Formula	Case	Functional	Remark	C_Q(¹¹B) [MHz]	EFG asymmetry parameter η
c-BN	B antisite on the N site, charge +1, spin 1/2, about Cs symmetry, nucleus: B with 3 B at 1.60 to 1.73 Å, part of the defect and with the most spin	HSE06 hybrid DFT	the ground state is unsure; the sign means little, as η is near 1	-5.77	0.97